DFT results

r2SCAN meta-GGA predicts that the (010) surface of brookite TiO2 (Pbca) (13.8 Å film) (remark: doubtful: it includes the strain energy of another functional's geometry) has a surface formation energy of 1.21 J/m². Experiment gives TiO2 (brookite, Pbca) a mean surface energy of 1 J/m² (calorimetry).
DFT-LDA gives the (100) surface of TiSi (Cmmm) (9.0 Å film) a surface formation energy of 1.88 J/m².
DFT (PBE) gives Bi2SbAs3 (Cm) a density of electronic states g(E) within roughly 0.4 eV on either side of the Fermi level of 0.202 states/eV per atom and an energy relative to the composition-weighted average of SbAs and BiAs in their C2/m forms of 1.388 meV/atom.
DFT (PBE) gives NiRu2Al3 (P-3m1) a ρ × λ parallel to the c axis of 17.71 10⁻¹⁶ Ω m² and an energy relative to the composition-weighted average of RuAl and NiAl in their Pm-3m forms of -57.67 meV/atom.
PBE+D4 gives a two-dimensional structure of HAlSO a mean 2D Young's modulus of 151.6 N/m.
r2SCAN+rVV10 predicts that Th2SeS5 (Pm) has a hole effective mass mh* harmonically averaged over directions of 1.209 m₀.
DFT (PBEsol) predicts that a neutral Al-site vacancy (VAl) in GaAlN2 (P3m1) (vs. pure elements, 36 atoms/cell) (remark: doubtful: the run may have ended in a false, metastable or unconverged electronic or spin state) has an energy of formation of 9.66 eV.
DFT (PBEsol) gives Ga8PN5As2 (Imm2) an average bond length from N to its 4 closest atoms of 2.038 Å.
r2SCAN meta-GGA gives ScZnInO4 (R3m) a volume per atom of 12.6 Å^3/atom.
r2SCAN+D3(BJ) gives a two-dimensional structure of NbW2S6 (Cm) (N = 2 layers) a mean nearest-neighbor separation of 2.410 Å, a distance between the outermost atomic planes of 9.193 Å and an average interlayer spacing of 6.064 Å.
DFT (PBEsol) gives a (10-10) slab of ZrTi2N3 (P-3m1) (film thickness 8.0 Å) a surface formation energy of 2.93 J/m².
RPBE gives a Sc atom occupying a W lattice site (ScW) in a sheet of tungsten ditelluride (1 in every 12 substituted) a work function of 4.52 eV.
r2SCAN+D3(BJ) predicts that a Sn atom occupying an In lattice site (SnIn) (site 2 of 2) in In2Ga2AlSb5 (Cm) (1 in every 6 substituted) (remark: doubtful: it includes the strain energy of another functional's geometry) has an energy of substitution of 1.06 eV.
MACE-MPA-0 (machine-learned potential) predicts that PbSnO2 (I-4m2) (remark: doubtful: it includes the strain energy of another functional's geometry) has an E_f of -1.35 eV/atom.
DFT-LDA predicts that a two-dimensional structure of 1T'-molybdenum ditelluride (1L) (remark: doubtful: it includes the strain energy of another functional's geometry) has an E_f of -0.23 eV/atom.
DFT-LDA gives a neutral N vacancy (site 1 of 2) in β-Nb2N (P-31m) (27-atom cell, N-rich) (remark: doubtful: it includes the strain energy of another functional's geometry) an energy of formation of 4.75 eV.